First-principles data

Formula & Symmetry & System & Theory & Remark & Result \\
\hline
SrCuP & P63/mmc & Ni substituting for Cu, 12.5% Ni & optB88-vdW & - & density of states within about 0.4 eV of the Fermi level 0.178 states/eV per atom \\
ordered Sn$_{0.5}$Ge$_{0.5}$O$_{2}$ & I4$_{1}$/a & - & SevenNet-0+D3(BJ) (machine-learned potential) & - & formation energy -1.7 eV/atom \\
tetragonal SrTiO$_{3}$ & - & neutral Ti vacancy defect, relative to the pure elements, supercell of 40 atoms & revTPSS & doubtful: it includes the strain energy of another functional's geometry & formation energy 15.2 eV \\
(100)-oriented orthorhombic OsB$_{2}$ surface & Pmmn & film thickness 7.2 Å & PBEsol & - & work function 5.2 eV \\
MnNiP$_{2}$S$_{6}$ & C2 & 2D sheet, 1L & rev-vdW-DF2 & - & largest spin moment on one atom 4.247 μB \\
CuAu-I ordered In$_{0.5}$Ga$_{0.5}$As & P$\bar{4}$m2 & Ge replacing In, 1 out of 8 & r²SCAN & - & calculated gap between filled and empty levels 0.000 eV \\
TiTaNb2N4 & P3m1 & under +1.5% of biaxial strain in the (0001) plane & LDA & - & density of states within about 0.4 eV of the Fermi level 0.320 states/eV per atom \\
CoAl & P63/mmc & In substituting for Al, 5.56% In & PBEsol & - & density of states within about 0.4 eV of the Fermi level 0.878 states/eV per atom; spin polarisation near the Fermi level -30.66 %; net spin moment of the cell 10.68 μB; largest spin moment on one atom 0.625 μB \\
(0001)-oriented C40 TaGe$_{2}$ surface & - & film thickness 4.5 Å & PET-OMat-S (machine-learned potential) & - & surface energy 1.5 J/m2 \\
(11$\bar{2}$0)-oriented MgCdSSe surface & P3m1 & film thickness 6.3 Å & PBEsol & - & ionization energy 6.1 eV \\
Na4SeSO8 & F222 & N substituting for O (4-fold site), 1 in 16 & PBEsol & - & net spin moment of the cell 1 μB; largest spin moment on one atom 0.510 μB \\
InSb$_{3}$Se$_{3}$Te$_{3}$ & Cm & - & PBE+D3(BJ) & - & formation energy -0.2 eV/atom \\